Computed values

aluminum nitride, Pt atom occupying an Al lattice site, relaxed off-site Pt configuration, -3 charge state | PBEsol | shortest Pt–N distance among the neighbors of Pt and of its initial site: 2.10 Å | Pt–N stretching force constant for the nearest N among the neighbors of Pt and of its initial site: 10.3 eV/Å² | distance r(Pt–N) to the 2nd nearest of the N atoms adjacent to Pt or to its site before relaxation: 2.14 Å | Pt–N bond-stretching force constant k (2nd closest N among the neighbours of Pt and of its original site): 7.8 eV/Å² | Pt–N distance (3rd to 4th nearest N among the neighbors of Pt and of its initial site): 2.45 Å | k$_{stretch}$(Pt–N) for the 3rd–4th closest N to Pt among those adjacent to it or to its initial site: 1.6 eV/Å²